DFT results

Task: estimate the r2SCAN+rVV10 result for ordered CuInTe1.5S0.5 (C2).
Answer: vibrational free energy (50 K) 24 meV/atom, vibrational free energy (100 K) 17 meV/atom, vibrational free energy (200 K) -8 meV/atom, vibrational free energy (298 K) -45 meV/atom, vibrational free energy (600 K) -202 meV/atom and vibrational free energy (1000 K) -470 meV/atom

Q: What does r²SCAN give for MgCu2-type ZrFe2?
A: The vibrational free energy (50 K) is 36 meV/atom, the vibrational free energy (100 K) is 34 meV/atom, the vibrational free energy (200 K) is 20 meV/atom, the vibrational free energy (298 K) is -5 meV/atom, the vibrational free energy (600 K) is -123 meV/atom and the vibrational free energy (1000 K) is -339 meV/atom.

Task: estimate the r²SCAN result for Cs2CaH4 (I4/mmm).
Answer: vibrational free energy (50 K) 78 meV/atom, vibrational free energy (100 K) 74 meV/atom, vibrational free energy (200 K) 58 meV/atom, vibrational free energy (298 K) 35 meV/atom, vibrational free energy (600 K) -67 meV/atom and vibrational free energy (1000 K) -256 meV/atom

Q: What does r²SCAN give for bismuth oxysulphide (Bi2O2S) (Pnnm)?
A: The vibrational free energy (50 K) is 39 meV/atom, the vibrational free energy (100 K) is 34 meV/atom, the vibrational free energy (200 K) is 13 meV/atom, the vibrational free energy (298 K) is -16 meV/atom, the vibrational free energy (600 K) is -149 meV/atom and the vibrational free energy (1000 K) is -383 meV/atom.

Q: What does r²SCAN give for Li2CuO2 (Immm)?
A: The vibrational free energy (50 K) is 73 meV/atom, the vibrational free energy (100 K) is 72 meV/atom, the vibrational free energy (200 K) is 66 meV/atom, the vibrational free energy (298 K) is 54 meV/atom, the vibrational free energy (600 K) is -20 meV/atom and the vibrational free energy (1000 K) is -172 meV/atom.

Task: estimate the r²SCAN result for Cs2Co3S4 (Ibam).
Answer: vibrational free energy (50 K) 31 meV/atom, vibrational free energy (100 K) 26 meV/atom, vibrational free energy (200 K) 5 meV/atom, vibrational free energy (298 K) -27 meV/atom, vibrational free energy (600 K) -167 meV/atom and vibrational free energy (1000 K) -412 meV/atom

Task: estimate the r²SCAN result for Li3VO4·6H2O (R3).
Answer: vibrational free energy (50 K) 184 meV/atom, vibrational free energy (100 K) 183 meV/atom, vibrational free energy (200 K) 177 meV/atom, vibrational free energy (298 K) 167 meV/atom, vibrational free energy (600 K) 112 meV/atom and vibrational free energy (1000 K) -2 meV/atom

Task: estimate the r²SCAN result for half-Heusler lithium zinc antimonide.
Answer: vibrational free energy (50 K) 32 meV/atom, vibrational free energy (100 K) 27 meV/atom, vibrational free energy (200 K) 7 meV/atom, vibrational free energy (298 K) -24 meV/atom, vibrational free energy (600 K) -162 meV/atom and vibrational free energy (1000 K) -403 meV/atom

Task: estimate the r2SCAN+rVV10 result for arsenic(III) selenide (As2Se3) (P-1).
Answer: vibrational free energy (50 K) 25 meV/atom, vibrational free energy (100 K) 19 meV/atom, vibrational free energy (200 K) -7 meV/atom, vibrational free energy (298 K) -43 meV/atom, vibrational free energy (600 K) -199 meV/atom and vibrational free energy (1000 K) -465 meV/atom

Task: estimate the r²SCAN result for betaII-lithium zinc orthosilicate.
Answer: vibrational free energy (50 K) 85 meV/atom, vibrational free energy (100 K) 84 meV/atom, vibrational free energy (200 K) 78 meV/atom, vibrational free energy (298 K) 66 meV/atom, vibrational free energy (600 K) -2 meV/atom and vibrational free energy (1000 K) -145 meV/atom

Task: estimate the r2SCAN+rVV10 result for Ga4AlSb5 (R3m).
Answer: vibrational free energy (50 K) 28 meV/atom, vibrational free energy (100 K) 23 meV/atom, vibrational free energy (200 K) 1 meV/atom, vibrational free energy (298 K) -33 meV/atom, vibrational free energy (600 K) -178 meV/atom and vibrational free energy (1000 K) -430 meV/atom

Q: What does r2SCAN+U give for ε-iron(III) oxide-hydroxide?
A: The vibrational free energy (50 K) is 130 meV/atom, the vibrational free energy (100 K) is 130 meV/atom, the vibrational free energy (200 K) is 125 meV/atom, the vibrational free energy (298 K) is 114 meV/atom, the vibrational free energy (600 K) is 53 meV/atom and the vibrational free energy (1000 K) is -77 meV/atom.

Task: estimate the r²SCAN result for CdPt3O6 (Cmmm).
Answer: vibrational free energy (50 K) 71 meV/atom, vibrational free energy (100 K) 69 meV/atom, vibrational free energy (200 K) 61 meV/atom, vibrational free energy (298 K) 45 meV/atom, vibrational free energy (600 K) -39 meV/atom and vibrational free energy (1000 K) -204 meV/atom

Q: What does r2SCAN+U give for CoMoO3(SeO3)·H2O (P-1)?
A: The vibrational free energy (50 K) is 111 meV/atom, the vibrational free energy (100 K) is 109 meV/atom, the vibrational free energy (200 K) is 100 meV/atom, the vibrational free energy (298 K) is 85 meV/atom, the vibrational free energy (600 K) is 8 meV/atom and the vibrational free energy (1000 K) is -146 meV/atom.

Task: estimate the r²SCAN result for MnP-type nickel monogermanide.
Answer: vibrational free energy (50 K) 34 meV/atom, vibrational free energy (100 K) 32 meV/atom, vibrational free energy (200 K) 16 meV/atom, vibrational free energy (298 K) -11 meV/atom, vibrational free energy (600 K) -134 meV/atom and vibrational free energy (1000 K) -357 meV/atom

Task: estimate the r²SCAN result for CsIO4 (Pnma).
Answer: vibrational free energy (50 K) 54 meV/atom, vibrational free energy (100 K) 48 meV/atom, vibrational free energy (200 K) 26 meV/atom, vibrational free energy (298 K) -5 meV/atom, vibrational free energy (600 K) -137 meV/atom and vibrational free energy (1000 K) -368 meV/atom